Calculated properties

Task: estimate the isotropic Eliashberg theory in r2SCAN result for In2Ga (space group I4/mcm).
Answer: superconducting temperature by isotropic Eliashberg theory in r2SCAN, with any correction for spin-orbit coupling 5.9 K

Task: estimate the r2SCAN result for La3Ni4Ge4 (space group Immm).
Answer: energy of formation -0.74 eV per atom

Q: What does r2SCAN+rVV10 give for ZnIn2SnO6 (space group R3)?
A: The volume is 11.9 Å³ per atom.

Task: estimate the r2SCAN result for the (10-13) facet of DyHfB4 (space group P6/mmm).
Answer: work function 3.14 eV

Task: estimate the r2SCAN result for MnNi6Ge (space group P4/mmm).
Answer: volume 11.1 Å³ per atom

Task: estimate the HSE06 result for hexagonal ErInO3.
Answer: energy of formation -2.70 eV per atom

Experimentally, Bi2Te2Se (R-3m) has a density of 7.5 g/cm³ (kawazulite).
Task: estimate the r2SCAN+rVV10 result for tetradymite-type Bi2Te2Se (space group R-3m).
Answer: density 7.56 g/cm³, energy above competing phases -12 meV/atom and cohesive energy 2.91 eV/atom

Task: estimate the G₀W₀@r2SCAN (with r2SCAN's spin-orbit coupling added) result for Zn2Ge3O8 (space group P4332).
Answer: theoretical least direct gap by G0W0 with spin-orbit coupling 5.32 eV and theoretical excess of the least direct gap over the band gap by G0W0 with spin-orbit coupling 0.07 eV

Q: What does r2SCAN give for ThNiAl (space group P-62m)?
A: The density is 9.11 g/cm³, the energy above competing phases is -56 meV/atom, the cohesive energy is 5.32 eV/atom and the states at Fermi level is 0.37 per eV per atom.

Q: What does at 0 K, r2SCAN give for Cd2ZnS3 (space group Imm2)?
A: The largest clamped Pockels coefficient r is 3.31 pm/V, the clamped n³r over the permittivity along the field in the best direction is 4.77 pm/V and the largest clamped n³r is 43.0 pm/V.

Task: estimate the Boltzmann equation in the hybrid HSE06 result for CaY2O4 (space group Fd-3m) (temperature: 600).
Answer: mean lattice thermal conductivity at 600 K by the Boltzmann equation in HSE06 7.49 W/(m K), lattice thermal conductivity in its worst direction at 600 K by the Boltzmann equation in HSE06 7.49 W/(m K), ratio of the best direction's lattice thermal conductivity to the worst's at 600 K by the Boltzmann equation in HSE06 1.00, mean width of the phonons, as a share of their frequency, at 600 K by the Boltzmann equation in HSE06 3.21 % and share of the lattice thermal conductivity that is tunnelling between modes at 600 K by the Boltzmann equation in HSE06 6.95 %

Q: What does r2SCAN+rVV10 give for CuMg2AlSe4 (space group I-42m)?
A: The density is 4.00 g/cm³, the energy above competing phases is 29 meV/atom and the cohesive energy is 3.87 eV/atom.

Q: What does r2SCAN give for 1T-LiTiS2 (space group P-3m1)?
A: The theoretical band gap is 0.00 eV.

Task: estimate the r2SCAN+U result for CdNi2F6 (space group P-31m).
Answer: free path beyond which half of the heat is carried at 300 K by the Boltzmann equation in r2SCAN+U 31.6 nm and share of the heat-carrying phonons' scattering that is by four-phonon collisions at 300 K by the Boltzmann equation in r2SCAN+U 8.1 %

Q: What does HSE06 give for BiMoO4 (space group Pna21)?
A: The theoretical band gap is 1.25 eV.

Q: What does HSE06 give for cubic RbClO4 (space group F-43m)?
A: The theoretical least direct gap is 7.23 eV and the theoretical band gap with spin-orbit coupling is 7.23 eV.

Task: estimate the Boltzmann equation in r2SCAN result for ZnBeGe2N4 (space group I-4).
Answer: share of the lattice thermal conductivity that is tunnelling between modes at 300 K by the Boltzmann equation in r2SCAN 0.20 %, ratio of the best direction's lattice thermal conductivity to the worst's at 300 K by the Boltzmann equation in r2SCAN 1.22, lattice thermal conductivity in its worst direction at 300 K by the Boltzmann equation in r2SCAN 47.41 W/(m K), mean width of the phonons, as a share of their frequency, in r2SCAN at 300 K 0.3 % and mean lattice thermal conductivity in r2SCAN at 300 K 50.85 W/(m K)

Q: What does r2SCAN+rVV10 give for Ba2ZnS3 (space group Pnma)?
A: The bulk modulus is 50 GPa.

Task: estimate the TASK result for Nb2Te4O13 (space group Pc).
Answer: theoretical excess of the least direct gap over the band gap in TASK 0.01 eV

Q: What does HSE06 give for Mg2CdO3 (space group P-3m1)?
A: The theoretical least direct gap is 3.85 eV.

Task: estimate the r2SCAN result for the (010) facet of InAl2P3 (space group Cmc21).
Answer: surface energy 0.82 J/m²

Task: estimate the r2SCANh result for Rb2Mo3O10 (space group C2/c).
Answer: theoretical band gap 4.72 eV

Q: What does r2SCAN+DMFT at 600 K with J = 0.3 eV and a fixed double counting give for MnFeGa (space group Pnma) (j: 0.3, double counting: fixed, bands: r2scan, kelvin: 600, wavelength: 5000)?
A: The paramagnet's gap in DMFT's optics is 0.0 eV, the reflectance at 5000 nm by DMFT is 85 %, the absorption coefficient at 5000 nm by DMFT is 30.0 per μm, the weight of the conductivity under 0.5 eV by DMFT, as a share of the bands' is 90 %, the solar absorptance of a metal's flat surface by DMFT is 40.5 % and the daylight transmittance of a metal's 10 nm film by DMFT is 27 %.

Q: What does Boltzmann equation in r2SCAN+rVV10, with Hg's mass set to 112.4 give for HgIn4As4Se (space group R3m) (temperature: 300, mass of: Hg, mass: 112.4)?
A: The mean width of the phonons, as a share of their frequency, at 300 K by the Boltzmann equation in r2SCAN, with one element's mass changed is 3.02 %, the share of the lattice thermal conductivity that is tunnelling between modes at 300 K by the Boltzmann equation in r2SCAN, with one element's mass changed is 3.97 %, the share of the heat-carrying phonons' scattering that is by four-phonon collisions at 300 K by the Boltzmann equation in r2SCAN, with one element's mass changed is 33.7 % and the free path beyond which half of the heat is carried at 300 K by the Boltzmann equation in r2SCAN, with one element's mass changed is 27.5 nm.

Experiment gives CuGaS2 (I-42d) a band gap of 2.4 eV.
Task: estimate the B3LYP result for chalcopyrite CuGaS2 (space group I-42d).
Answer: theoretical band gap 2.18 eV

Task: estimate the r2SCAN result for the (10-1) surface of Sc3TaN4 (space group P2/c).
Answer: surface energy 1.44 J/m²

Q: What does HSEsol give for MgGeP2 (space group I-42d)?
A: The net moment is 0.00 μB per atom.

Task: estimate the HSE06 result for CaMg2Ga2N4 (space group P42/m) (temperature: 300).
Answer: lattice thermal conductivity along c at 300 K by the Boltzmann equation in HSE06 9.90 W/(m K)

Q: What does r2SCAN+DMFT at 600 K with a fixed double counting give for ScNi (space group Pm-3m)?
A: The resistivity's change with a tenth of the assumed scattering rate is 89 %.

Q: What does r2SCAN give for the (001) surface of LiV2N3 (space group Cmcm)?
A: The surface energy is 0.62 J/m².

Task: estimate the r2SCANh result for AgNO3 (space group R3m).
Answer: electronic permittivity 3.09, lowest optical vibration at Γ -125 cm⁻¹ and highest vibration at Γ, with the longitudinal shift 1477 cm⁻¹

Task: estimate the Boltzmann equation in r2SCAN+rVV10 result for AgPd3S4 (space group P42/m).
Answer: share of the lattice thermal conductivity that is tunnelling between modes at 300 K by the Boltzmann equation in r2SCAN 1.52 % and mean width of the phonons, as a share of their frequency, at 300 K by the Boltzmann equation in r2SCAN 0.60 %